[DFT (r2SCAN)] GaAu2Mg (No. 194): G = 41 GPa, E = 108 GPa
[DFT (PBEsol)] SnCu8 (No. 139): G = 45 GPa, E = 122 GPa
[r2SCAN+rVV10] Cu3Pd2La3 (No. 189): G = 22 GPa, E = 59 GPa
[r2SCAN+rVV10] CdSrSbH (No. 156): G = 26 GPa, E = 64 GPa
[r2SCAN+U] nickel aluminum oxide (NiAl2O4) (No. 74): G = 82 GPa, E = 218 GPa
[DFT (r2SCAN)] AlIrLi2 (No. 216): G = 48 GPa, E = 124 GPa
[DFT (r2SCAN)] HgZnSe2 (R3m): G = 19 GPa, E = 52 GPa
[DFT (r2SCAN)] TiZr3Ge4O12 (No. 6): G = 42 GPa, E = 113 GPa
[DFT (r2SCAN)] Mn4TlS8 (No. 166): G = 16 GPa, E = 39 GPa
[DFT (r2SCAN)] orthorhombic La2CoO4 (Cmce): G = 61 GPa, E = 160 GPa
[r2SCAN+rVV10] BaBi2O6 (P-31m): G = 33 GPa, E = 86 GPa
[DFT (r2SCAN)] NbTi5C3 (No. 12): G = 50 GPa, E = 136 GPa
[DFT (r2SCAN)] AgCuMg2 (No. 123): G = 37 GPa, E = 94 GPa
[r2SCAN+rVV10] BiYTe3 (No. 166): G = 16 GPa, E = 40 GPa
[r2SCAN+rVV10] NiSr6Na2 (No. 225): G = 7 GPa, E = 18 GPa
[DFT (r2SCAN)] Hf2Sb2H (No. 115): G = 52 GPa, E = 122 GPa